Simulation summary

1. FeSi-type cobalt monosilicide, gold at the cobalt position (Au_Co): DFT-r2SCAN (remark: not checked against measurements) P_min, lowest principal value of the elastic dipole tensor Pij (P > 0 for expansion) 13.7 eV, middle principal value of the elastic dipole tensor Pij (positive = expands the crystal) 13.7 eV, largest principal value of the elastic dipole tensor (positive for lattice expansion) 17.3 eV
2. 4H-silicon carbide (No. 186), fluorine at the carbon position (F_C), 4H polytype, charge -1, on the C site with 4 Si at 1.88 to 1.90 Å, atom: F with 1 Si at 1.63 Å, part of the defect: PBEsol ΔSCF on r2SCAN geometries (remark: such values missed their lab check, which had only other elements) F 1s core-level binding energy shift relative to substitutional F on the C site in charge state +1 -1.78 eV